Computed values

Crystal & System & Theory & Defect bond length d_N-Ga (shortest) [angstrom] \\
\hline
beta-gallium oxide & hafnium replacing gallium paired with nitrogen replacing oxygen, net charge 0, O and Ga sites with coordination numbers 4 and 6 respectively, defect symmetry C1 & HSE06 at r2SCAN's lattice & 1.852 \\